4H-SiC (space group P63mc), Be on Si's site next to Sc on Si's site, 4H polytype, charge -2, spin 1/2, on the hexagonal site of Si and the quasi-cubic site of Si, about Cs symmetry, nucleus: Sc with 5 C at 2.10 to 2.79 Å, part of the defect, 2.11 Å from the atom with the most spin; r2SCAN on HSE06 geometries (remark: not checked against measurements); ⁴⁵Sc quadrupolar coupling constant CQ 11.1 MHz
Na and Al co-doped wurtzite ZnO (25% and 25% of cation sites, respectively), stress-free, one quasi-random Zn24Na12Al12O48 cell, lowest unconstrained path found for polarization reversal in 48 formula units; r2SCAN+rVV10 (remark: not checked against measurements); polarization reversal barrier 23.8 meV per formula unit
adsorbate-free In0.5Ga0.5As(110), etch step *Ga + *AsH2 + HBr(g) → *Ga-Br + AsH3(g) (HBr turning AsH2 into AsH3, with its Br going to Ga; once the site has reacted with 2 HBr), 1.46 nm² cell; r2SCAN+rVV10 (remark: its k-points omit Γ, so the gap may be too wide; the alloy is an ordered stand-in); bottom of the slab's unoccupied states relative to vacuum at the end of the step, with any evolved gas removed -4.50 eV
hexagonal gallium nitride, H interstitial defect neighboring a substitutional Sn impurity at the Ga site (H_i–Sn_Ga), net spin 1 μB at charge +1 and 0 μB at charge 0, in a metastable form at charge 0; HISS (remark: one charge is never the lowest (negative U); such values missed their lab check); vertical photoluminescence energy for electron capture at charge +1 0.59 eV; vertical defect-to-conduction-band transition energy, initial charge 0 2.38 eV; vertical emission energy for recombination of a valence band hole with the defect in charge state 0 1.68 eV; vertical absorption energy for exciting a valence band electron to the defect at charge +1 3.47 eV
(10-14) facet of CoCl2, reaction Co* + 2 Cl* + H2O(g) → Co vacancy + CoCl(OH)(g) + HCl(g) at a top Co atom (originally bonded to 5 Cl), 1.49 nm² cell; rev-vdW-DF2//r2SCAN+rVV10 (remark: r2SCAN+rVV10 missed its lab check on which materials etch); energy of the overall reaction per atom removed 2.85 eV
In(CH3)I2 + HI → InI3 + CH4 (gas-phase protonolysis); ωB97X-D3(BJ); length of the new indium–iodine bond in the first reaction product 2.60 angstrom; Mayer bond order of the first product's new indium–iodine bond 1.11; Hirshfeld stockholder charge on the first product's indium atom 0.42 e; length of the new hydrogen–carbon bond in the second reaction product 1.10 angstrom; Mayer bond order of the new H-C bond in the second product 1.00
an In vacancy near the interface of Al2O3 on In-terminated InP(001), 9.4 Å into the InP from interface 2, the lower cation-terminated (001) face of InP against Al2O3, at a site bonded to 4 P; HSE06 (remark: one site in one model; the defect moves or rebonds away from this site; this method missed its lab check); E(+1/-3) − EV, with EV of InP 1.10 eV; CTL (+1/-3) depth below the InP CBM 0.23 eV; defect level (+1/-3) above EV of a-Al2O3 2.32 eV; energy from the +1/-3 transition level up to the amorphous Al2O3 CBM 3.12 eV
Al(OH)2(H2O)–SbH2 + H3O⁺(aq) (Al–Sb acid hydrolysis, AlSb cluster model), 3 further explicit waters, etchant at 1 mol/L, hydrolysis; ωB97M-V/C-PCM//B3LYP-D4 (remark: this method missed its lab check; the metal has fewer neighbors than in many solids, so may react far more easily than its film; the metal may hold too few waters; ωB97M-V's barriers on metals are below measured ones); overall free-energy barrier ΔG‡ (25 °C, largest climb from the reactants or any earlier minimum) 29.1 kJ mol⁻¹; common logarithm of the transition-state theory (TST) rate per bond per second in 1 molar etchant at 25 °C 7.7